DFT results

Task: estimate the GGA-PBEsol result for Hf4Bi7Sb (I-42m).
Answer: energy of mixing from HfSb2 and HfBi2 in the P4/nmm structure -3.662 meV/atom

Task: estimate the r²SCAN result for Hf4Bi5Sb3 (Fmm2).
Answer: energy of mixing from HfSb2 and HfBi2 in the P4/nmm structure 4.527 meV/atom